## PdHg (P213), (001) surface, 13.0 Å film
BLYP results
remark: doubtful: it includes the strain energy of another functional's geometry
surface energy per unit area: 0.5 J m-2

## Sn4SbP2 (R-3m), (11-20) surface, d_slab = 10.2 Å
GGA-PBEsol results
workfunction: 4.4 eV

## Ba2Sr2HfSnS8 (Pm)
HSE06 results
remark: doubtful: the cell and its end members may not have kept one structure
mixing energy relative to BaSrSnS4 and BaSrHfS4 in the P21/m structure: 0.451 meV/atom

## ordered Hg0.5Zn0.5S, (100) thin film, slab thickness of about 10 Å, indexed in the ordered cell, S atoms nearest the surface replaced with Se
HSE06 results
calculated electronic band gap: 2.2 eV

## stannite-type Cu2HgGeS4, Zn on the Cu site, substitution level 1/8
r²SCAN results
substitution energy E_sub: 0.1 eV

## Ti13Ni2 (P-1), (010) surface, d_slab = 12.8 Å
r²SCAN results
mean nearest-neighbour distance: 2.542 angstrom
film thickness t from the outermost nuclear positions: 11.98 angstrom
smallest interatomic separation: 2.388 angstrom

## Fe3Al (I4/mmm), (100) surface, 10.0 Å film
HSE06 results
remark: doubtful: the run may have ended in a false, metastable or unconverged electronic or spin state
workfunction: 4.7 eV

## KAuO2 (Cmcm), (100) surface, 10.8 Å film
WC results
electron affinity χ: 2.9 eV